{"formula": "Zn₂ScTi₂NbO₁₀", "sg": "Pbcm, no. 57", "xc": "r²SCAN", "ρ [g/cm³]": 4.51, "energy above the lowest-energy combination of other phases [meV atom⁻¹]": 41, "energy of cohesion [eV/atom]": 6.08}
{"formula": "LaCuOTe (lanthanum copper oxytelluride)", "sg": "P4/nmm, no. 129", "xc": "r²SCAN", "ρ [g/cm³]": 7.02, "energy above the lowest-energy combination of other phases [meV atom⁻¹]": 9, "energy of cohesion [eV/atom]": 5.32}
{"formula": "Ra₅Hg₃Sb", "sg": "Cmmm, no. 65", "case": "no spin", "xc": "r2SCAN+D4", "ρ [g/cm³]": 8.06, "total density of states (TDOS) at E_F [per eV per atom]": 0.589}
{"formula": "Si (elemental silicon)", "sg": "C2/m, no. 12", "xc": "r²SCAN", "ρ [g/cm³]": 2.29, "energy of cohesion [eV/atom]": 4.56, "experiment": "Si (Fd-3m): cohesive energy = 4.63 eV per atom (experimental); Si (cubic, Fd-3m): density = 2.33 g/cm³ (298 K)"}
{"formula": "NaLiBa2B12Se2", "sg": "C2221", "xc": "r²SCAN", "ρ [g/cm³]": 3.93, "energy above the lowest-energy combination of other phases [meV atom⁻¹]": 40, "energy of cohesion [eV/atom]": 5.43}
{"formula": "CuTiSe₂", "sg": "Pm, no. 6", "xc": "optB86b-vdW", "ρ [g/cm³]": 5.83, "total density of states (TDOS) at E_F [per eV per atom]": 0.286}
{"formula": "Na₂Ti₅O₁₁", "sg": "C2/m, no. 12", "xc": "GGA-PBEsol", "ρ [g/cm³]": 3.78, "energy above the lowest-energy combination of other phases [meV atom⁻¹]": 20}
{"formula": "CdBeS2", "sg": "P212121", "xc": "r2SCAN+rVV10", "ρ [g/cm³]": 3.94, "energy of cohesion [eV/atom]": 3.77}
{"formula": "Sr3V5O12", "sg": "Ia-3d", "xc": "r2SCAN+U", "ρ [g/cm³]": 4.57, "energy above the lowest-energy combination of other phases [meV atom⁻¹]": 32}
{"formula": "ScSbSe₃", "sg": "Fddd, no. 70", "xc": "r2SCAN+rVV10", "ρ [g/cm³]": 5.09, "energy above the lowest-energy combination of other phases [meV atom⁻¹]": 45, "energy of cohesion [eV/atom]": 4.11}
{"formula": "Rb3OCl", "sg": "Pnma", "case": "no spin", "xc": "r2SCAN+rVV10", "ρ [g/cm³]": 3.59, "energy of cohesion [eV/atom]": 2.93}
{"formula": "Mo₃Ir", "sg": "Pm3̄n, no. 223", "xc": "r²SCAN", "ρ [g/cm³]": 13.00, "energy above the lowest-energy combination of other phases [meV atom⁻¹]": 72, "energy of cohesion [eV/atom]": 6.08, "total density of states (TDOS) at E_F [per eV per atom]": 1.09}
{"formula": "johachidolite CaAlB₃O₇", "xc": "r²SCAN", "ρ [g/cm³]": 3.45, "energy above the lowest-energy combination of other phases [meV atom⁻¹]": -5, "energy of cohesion [eV/atom]": 6.63, "experiment": "density = 3.44 g/cm³ (johachidolite)"}
{"formula": "Ti₁₅S₂₈", "sg": "P1̄, no. 2", "xc": "r2SCAN+rVV10", "ρ [g/cm³]": 3.32, "energy above the lowest-energy combination of other phases [meV atom⁻¹]": -1, "energy of cohesion [eV/atom]": 5.27, "total density of states (TDOS) at E_F [per eV per atom]": 0.37}
{"formula": "Ca₉YCu₈O₁₆Cl₄", "sg": "Cmmm, no. 65", "xc": "r2SCAN+rVV10", "ρ [g/cm³]": 4.54, "energy above the lowest-energy combination of other phases [meV atom⁻¹]": 15, "energy of cohesion [eV/atom]": 5.09, "total density of states (TDOS) at E_F [per eV per atom]": 0.09}
{"formula": "TiCoSb (titanium cobalt antimonide)", "sg": "Pnma, no. 62", "xc": "r²SCAN", "ρ [g/cm³]": 7.76, "energy above the lowest-energy combination of other phases [meV atom⁻¹]": 299, "energy of cohesion [eV/atom]": 4.34, "total density of states (TDOS) at E_F [per eV per atom]": 0.52}